Computed values

compound & symmetry & theory & enthalpy of formation [eV/atom] & observed \\
\hline
tetragonal CuMnCl₄ & I4̄, tetragonal & GGA-PBE & -0.8 & - \\
tetragonal NaSrO(OH) & P4/nmm, tetragonal & r2SCAN+rVV10 & -2.0 & - \\
monoclinic Ti₈P₁₅ & Pm, monoclinic & r²SCAN & -0.9 & - \\
cubic Cs₂MgVF₆ & Fm3̄m, cubic & r²SCAN & -3.3 & - \\
Mn3O5 & P-1 & r²SCAN & -2.0 & - \\
orthorhombic CaZn₂In & Pmma, orthorhombic & r²SCAN & -0.4 & - \\
orthorhombic Co₃O₄ & Cmmm, orthorhombic & r2SCAN+U+rVV10 & -1.1 & Co3O4 (cubic, Fd-3m): formation enthalpy -918.8 kJ/mol (298 K) \\
BeB2C2 & Pnma & r²SCAN & -0.1 & - \\
SmAgTe2 & P-3m1 & HSEsol & -1.1 & - \\
ZnMn2O3 & Cmc21 & r²SCAN & -1.8 & - \\
triclinic MoTcCl₇ & P1, triclinic & r2SCAN+rVV10 & -1.1 & - \\
cubic MgNiCuIn & F4̄3m, cubic & r²SCAN & -0.1 & - \\
tetragonal K₄CuOF₄ & P4/nmm, tetragonal & r²SCAN & -2.5 & - \\
monoclinic LiNi₃O₄ & C2/m, monoclinic & r2SCAN+U & -1.4 & - \\
Sr3Mn2ZnP4 & P3m1 & r2SCAN+rVV10 & -0.9 & - \\
tetragonal Mn₂ZnAl₂Si₂ & I4/mmm, tetragonal & r²SCAN & -0.2 & - \\